{"formula": "Na3P3O6N3H3·H2O", "sg": "C2, No. 5", "case": "electron transport", "xc": "r2SCAN+SOC", "Seebeck coefficient α for a doping density of 1e+18/cm³ at 900 K [μV K⁻¹]": -555, "Seebeck coefficient α for a doping density of 1e+19/cm³ at 900 K [μV K⁻¹]": -358, "Seebeck coefficient α for a doping density of 1e+20/cm³ at 900 K [μV K⁻¹]": -173}
{"formula": "Na5P3O10", "sg": "C2/c, No. 15", "case": "electron transport", "xc": "HSE06+SOC", "Seebeck coefficient α for a doping density of 1e+18/cm³ at 900 K [μV K⁻¹]": -549, "Seebeck coefficient α for a doping density of 1e+19/cm³ at 900 K [μV K⁻¹]": -352, "Seebeck coefficient α for a doping density of 1e+20/cm³ at 900 K [μV K⁻¹]": -166}
{"formula": "NaBaBi", "sg": "P-62m", "case": "electrons", "xc": "r2SCAN+SOC", "remark": "The undoped crystal's own electrons and holes change the coefficient by 10 μV/K or more up to 10¹⁸ per cm³ at 900 K, and the second set's often at heavier doping and lower temperature too. Those values hang on the gap, and on giving electrons and holes the same relaxation time. r2SCAN usually makes a gap too narrow. HSE06 gives these bands a gap of 0.47 eV", "Seebeck coefficient α for a doping density of 1e+18/cm³ at 900 K [μV K⁻¹]": -326, "Seebeck coefficient α for a doping density of 1e+19/cm³ at 900 K [μV K⁻¹]": -297, "Seebeck coefficient α for a doping density of 1e+20/cm³ at 900 K [μV K⁻¹]": -166}
{"formula": "Ba2TiGe2O8", "sg": "P4bm", "case": "holes", "xc": "r2SCAN+SOC", "Seebeck coefficient α for a doping density of 1e+18/cm³ at 900 K [μV K⁻¹]": 817, "Seebeck coefficient α for a doping density of 1e+19/cm³ at 900 K [μV K⁻¹]": 619, "Seebeck coefficient α for a doping density of 1e+20/cm³ at 900 K [μV K⁻¹]": 420, "Seebeck coefficient α for a doping density of 1e+21/cm³ at 900 K [μV K⁻¹]": 217}
{"formula": "NbLi7O6", "sg": "R3, No. 146", "case": "electron transport", "xc": "r2SCAN+SOC", "remark": "The electrons are so heavy that they may hop rather than move in bands, which the calculation assumes", "Seebeck coefficient α for a doping density of 1e+18/cm³ at 900 K [μV K⁻¹]": -866, "Seebeck coefficient α for a doping density of 1e+19/cm³ at 900 K [μV K⁻¹]": -667, "Seebeck coefficient α for a doping density of 1e+20/cm³ at 900 K [μV K⁻¹]": -469, "Seebeck coefficient α for a doping density of 1e+21/cm³ at 900 K [μV K⁻¹]": -270}
{"formula": "YLaO3", "sg": "Ibca, No. 73", "case": "electron transport", "xc": "r2SCAN+SOC", "Seebeck coefficient α for a doping density of 1e+18/cm³ at 900 K [μV K⁻¹]": -612, "Seebeck coefficient α for a doping density of 1e+19/cm³ at 900 K [μV K⁻¹]": -415, "Seebeck coefficient α for a doping density of 1e+20/cm³ at 900 K [μV K⁻¹]": -228, "Seebeck coefficient α for a doping density of 1e+21/cm³ at 900 K [μV K⁻¹]": -91}
{"formula": "NiNbTe5", "sg": "Cmcm, No. 63", "case": "p-type conduction", "xc": "HSE06+SOC", "Seebeck coefficient α for a doping density of 1e+18/cm³ at 900 K [μV K⁻¹]": 0, "Seebeck coefficient α for a doping density of 1e+19/cm³ at 900 K [μV K⁻¹]": 0, "Seebeck coefficient α for a doping density of 1e+20/cm³ at 900 K [μV K⁻¹]": 0, "Seebeck coefficient α for a doping density of 1e+21/cm³ at 900 K [μV K⁻¹]": -1}
{"formula": "Sc6TeO12", "sg": "R-3, No. 148", "case": "electron transport", "xc": "HSE06+SOC", "Seebeck coefficient α for a doping density of 1e+18/cm³ at 900 K [μV K⁻¹]": -725, "Seebeck coefficient α for a doping density of 1e+19/cm³ at 900 K [μV K⁻¹]": -527, "Seebeck coefficient α for a doping density of 1e+20/cm³ at 900 K [μV K⁻¹]": -330, "Seebeck coefficient α for a doping density of 1e+21/cm³ at 900 K [μV K⁻¹]": -138}
{"formula": "SnNa4O3", "sg": "Cc, No. 9", "case": "electron transport", "xc": "r2SCAN+SOC", "Seebeck coefficient α for a doping density of 1e+18/cm³ at 900 K [μV K⁻¹]": -691, "Seebeck coefficient α for a doping density of 1e+19/cm³ at 900 K [μV K⁻¹]": -493, "Seebeck coefficient α for a doping density of 1e+20/cm³ at 900 K [μV K⁻¹]": -296, "Seebeck coefficient α for a doping density of 1e+21/cm³ at 900 K [μV K⁻¹]": -117}
{"formula": "Zn4CdTe4Se", "sg": "Imm2, No. 44", "case": "electron transport", "xc": "HSE06+SOC", "Seebeck coefficient α for a doping density of 1e+18/cm³ at 900 K [μV K⁻¹]": -373, "Seebeck coefficient α for a doping density of 1e+19/cm³ at 900 K [μV K⁻¹]": -189, "Seebeck coefficient α for a doping density of 1e+20/cm³ at 900 K [μV K⁻¹]": -84}
{"formula": "C6H10CdCl4N2", "sg": "P2_1/c, No. 14", "case": "p-type conduction", "xc": "r2SCAN+SOC", "Seebeck coefficient α for a doping density of 1e+18/cm³ at 900 K [μV K⁻¹]": 728, "Seebeck coefficient α for a doping density of 1e+19/cm³ at 900 K [μV K⁻¹]": 530, "Seebeck coefficient α for a doping density of 1e+20/cm³ at 900 K [μV K⁻¹]": 334, "Seebeck coefficient α for a doping density of 1e+21/cm³ at 900 K [μV K⁻¹]": 148}
{"formula": "CrO2F2", "sg": "P2_1/c, No. 14", "case": "p-type conduction", "xc": "r2SCAN+SOC", "remark": "The holes are so heavy that they may hop rather than move in bands, which the calculation assumes", "Seebeck coefficient α for a doping density of 1e+18/cm³ at 900 K [μV K⁻¹]": 881, "Seebeck coefficient α for a doping density of 1e+19/cm³ at 900 K [μV K⁻¹]": 683, "Seebeck coefficient α for a doping density of 1e+20/cm³ at 900 K [μV K⁻¹]": 484, "Seebeck coefficient α for a doping density of 1e+21/cm³ at 900 K [μV K⁻¹]": 284}
{"formula": "Al2GaP3", "sg": "Cc, No. 9", "case": "electron transport", "xc": "r2SCAN+SOC", "Seebeck coefficient α for a doping density of 1e+18/cm³ at 900 K [μV K⁻¹]": -632, "Seebeck coefficient α for a doping density of 1e+19/cm³ at 900 K [μV K⁻¹]": -434, "Seebeck coefficient α for a doping density of 1e+20/cm³ at 900 K [μV K⁻¹]": -243, "Seebeck coefficient α for a doping density of 1e+21/cm³ at 900 K [μV K⁻¹]": -96}
{"formula": "half-Heusler BiAuCa", "case": "p-type conduction", "xc": "HSE06+SOC", "Seebeck coefficient α for a doping density of 1e+18/cm³ at 900 K [μV K⁻¹]": -77, "Seebeck coefficient α for a doping density of 1e+19/cm³ at 900 K [μV K⁻¹]": -76, "Seebeck coefficient α for a doping density of 1e+20/cm³ at 900 K [μV K⁻¹]": -69, "Seebeck coefficient α for a doping density of 1e+21/cm³ at 900 K [μV K⁻¹]": 33}
{"formula": "half-Heusler AlLiGe", "case": "p-type conduction", "xc": "HSE06+SOC", "Seebeck coefficient α for a doping density of 1e+18/cm³ at 900 K [μV K⁻¹]": 39, "Seebeck coefficient α for a doping density of 1e+19/cm³ at 900 K [μV K⁻¹]": 211, "Seebeck coefficient α for a doping density of 1e+20/cm³ at 900 K [μV K⁻¹]": 224, "Seebeck coefficient α for a doping density of 1e+21/cm³ at 900 K [μV K⁻¹]": 83}
{"formula": "SrNb4O11", "sg": "P6322", "case": "holes", "xc": "HSE06+SOC", "Seebeck coefficient α for a doping density of 1e+18/cm³ at 900 K [μV K⁻¹]": 811, "Seebeck coefficient α for a doping density of 1e+19/cm³ at 900 K [μV K⁻¹]": 612, "Seebeck coefficient α for a doping density of 1e+20/cm³ at 900 K [μV K⁻¹]": 415, "Seebeck coefficient α for a doping density of 1e+21/cm³ at 900 K [μV K⁻¹]": 220}